formula & symmetry & system & experiment & functional & bulk elastic modulus [GPa] \\
\hline
TmIr3B4 & P63/m & - & - & DFT-PBE & 254 \\
FeCoSi & Pnma & - & - & DFT-r2SCAN & 185 \\
EuAg₂Si₂ & I4/mmm, tetragonal & - & - & DFT-r2SCAN & 85 \\
BeSi2P2 & I41/amd & - & - & DFT-r2SCAN & 99 \\
VRe₃ & Fm3̄m, cubic & without spin polarization & - & DFT-r2SCAN & 346 \\
Mn₃Ni₂PdAs₃ & I4̄m2, tetragonal & - & - & DFT-r2SCAN & 119 \\
V₄GeBC₂ & P6̄m2, hexagonal & - & - & DFT-r2SCAN & 236 \\
gudmundite (FeSbS) & - & - & - & DFT-r2SCAN & 129 \\
beta-MnO₂ & P4₂/mnm, tetragonal & - & bulk modulus 260 GPa (pyrolusite, isothermal) & r2SCAN+U & 250 \\
RbMgNbO₄ & P2₁/m, monoclinic & - & - & r2SCAN+rVV10 & 75 \\
TiNbAlB₆ & P6̄m2, hexagonal & without spin polarization & - & DFT-r2SCAN & 257 \\
NiB₃P₅ & Pmma, orthorhombic & - & - & DFT-PBE & 147 \\
TaMoC & P3m1, trigonal & without spin polarization & - & DFT-r2SCAN & 274 \\
CsGa₂₇Ge₂₅Te₂₆ & R3, rhombohedral & - & - & r2SCAN+rVV10 & 15 \\
ilmenite-type NiTiO₃ & - & - & - & DFT-r2SCAN & 202 \\
Zn₂AlSi₂N₅ & C222₁, orthorhombic & - & - & DFT-PBE & 196 \\